We ran r2SCAN on B6Co21Sb2 (space group Fm-3m) and found that its 3d orbital population per Co atom (occupied states) is 7.8, its DOS-weighted average of E − E_F over occupied Co 3d states is -2.46 eV, its 2p orbital population per B atom (occupied states) is 2.9, its DOS-weighted average of E − E_F over occupied B 2p states is -4.56 eV, its 5s orbital population per Sb atom (occupied states) is 1.5 and its DOS-weighted average of E − E_F over occupied Sb 5s states is -11.04 eV.

We ran r2SCAN on B6Co2Y5 (space group R-3m) and found that its 4d orbital population per Y atom (occupied states) is 2.1, its DOS-weighted average of E − E_F over occupied Y 4d states is -1.80 eV, its 3d orbital population per Co atom (occupied states) is 7.8, its DOS-weighted average of E − E_F over occupied Co 3d states is -2.02 eV, its 2p orbital population per B atom (occupied states) is 2.5 and its DOS-weighted average of E − E_F over occupied B 2p states is -4.62 eV.

We ran r2SCAN+rVV10 on C3H2N2O3 (space group P21/c) and found that its 2p orbital population per C atom (occupied states) is 1.9, its mean energy of the filled carbon 2p states measured from the valence band edge is -6.34 eV, its 1s orbital population per H atom (occupied states) is 0.5, its mean energy of the filled hydrogen 1s states measured from the valence band edge is -8.11 eV, its 2p orbital population per O atom (occupied states) is 4.6 and its mean energy of the filled oxygen 2p states measured from the valence band edge is -3.14 eV.

We ran r2SCAN+U on FeMnO6Si2 (space group C2/c) and found that its 2p orbital population per O atom (occupied states) is 5.2 and its mean energy of the filled oxygen 2p states measured from the valence band edge is -4.38 eV.

We ran r2SCAN on F8H2Na2Ru (space group C2/m) and found that its 4d orbital population per Ru atom (occupied states) is 5.6, its mean energy of the filled ruthenium 4d states measured from the valence band edge is -4.00 eV, its 1s orbital population per H atom (occupied states) is 0.3, its mean energy of the filled hydrogen 1s states measured from the valence band edge is -8.49 eV, its 2p orbital population per F atom (occupied states) is 5.6 and its mean energy of the filled fluorine 2p states measured from the valence band edge is -4.80 eV.

When GeMnO (space group Cm) is calculated with r2SCAN, the 3d orbital population per Mn atom (occupied states) is 5.3, the DOS-weighted average of E − E_F over occupied Mn 3d states is -3.11 eV, the 4s orbital population per Ge atom (occupied states) is 1.5, the DOS-weighted average of E − E_F over occupied Ge 4s states is -8.14 eV, the 4p orbital population per Ge atom (occupied states) is 2.5 and the DOS-weighted average of E − E_F over occupied Ge 4p states is -3.53 eV.

When Ti4CoNi (space group P4/mmm) is calculated with r2SCAN, the 3d orbital population per Ti atom (occupied states) is 3.0, the DOS-weighted average of E − E_F over occupied Ti 3d states is -1.53 eV, the 3d orbital population per Co atom (occupied states) is 7.8, the DOS-weighted average of E − E_F over occupied Co 3d states is -2.38 eV, the 3d orbital population per Ni atom (occupied states) is 8.8 and the DOS-weighted average of E − E_F over occupied Ni 3d states is -2.50 eV.

We ran r2SCAN+U on FeAl2(PO4)3 (space group P1) and found that its 2p orbital population per O atom (occupied states) is 5.1 and its mean energy of the filled oxygen 2p states measured from the valence band edge is -2.70 eV.

When Al3Ca3Ge2Ir (space group P-62m) is calculated with r2SCAN, the 5d orbital population per Ir atom (occupied states) is 8.3, the DOS-weighted average of E − E_F over occupied Ir 5d states is -2.29 eV, the 3p orbital population per Al atom (occupied states) is 2.3, the DOS-weighted average of E − E_F over occupied Al 3p states is -3.08 eV, the 4s orbital population per Ge atom (occupied states) is 1.5 and the DOS-weighted average of E − E_F over occupied Ge 4s states is -8.13 eV.

We ran r2SCAN on Cl6Li5Na (space group C2/m) and found that its 3p orbital population per Cl atom (occupied states) is 5.8 and its mean energy of the filled chlorine 3p states measured from the valence band edge is -1.17 eV.

When Bi2Pd9Sc (space group P4/mmm) is calculated with r2SCAN, the 6p orbital population per Bi atom (occupied states) is 3.0 and the DOS-weighted average of E − E_F over occupied Bi 6p states is -4.77 eV.

When Ba2O6RhSr (space group C2/m) is calculated with r2SCAN, the 5p orbital population per Ba atom (occupied states) is 5.9, the mean energy of the filled barium 5p states measured from the valence band edge is -10.84 eV, the 4d orbital population per Rh atom (occupied states) is 6.4, the mean energy of the filled rhodium 4d states measured from the valence band edge is -4.63 eV, the 2p orbital population per O atom (occupied states) is 5.1 and the mean energy of the filled oxygen 2p states measured from the valence band edge is -1.68 eV.

When AmB2H8 (space group Fdd2) is calculated with r2SCAN, the 6d orbital population per Am atom (occupied states) is 1.2, the mean energy of the filled americium 6d states measured from the valence band edge is -6.72 eV, the 5f orbital population per Am atom (occupied states) is 6.9, the mean energy of the filled americium 5f states measured from the valence band edge is -0.39 eV, the 2p orbital population per B atom (occupied states) is 2.6 and the mean energy of the filled boron 2p states measured from the valence band edge is -5.46 eV.

When ordered Ba2AsI0.5Cl0.5 (space group P2/m) is calculated with r2SCAN+rVV10, the 5p orbital population per I atom (occupied states) is 5.7, the mean energy of the filled iodine 5p states measured from the valence band edge is -3.86 eV, the 3p orbital population per Cl atom (occupied states) is 5.8 and the mean energy of the filled chlorine 3p states measured from the valence band edge is -4.37 eV.

When Y2Ir2Ga (space group C2/c) is calculated with r2SCAN, the 4p orbital population per Ga atom (occupied states) is 2.3 and the DOS-weighted average of E − E_F over occupied Ga 4p states is -3.19 eV.

When C30H28F4N12O6 (space group P-1) is calculated with r2SCAN+rVV10, the 2p orbital population per N atom (occupied states) is 3.4, the mean energy of the filled nitrogen 2p states measured from the valence band edge is -4.37 eV, the 2p orbital population per F atom (occupied states) is 5.3 and the mean energy of the filled fluorine 2p states measured from the valence band edge is -5.68 eV.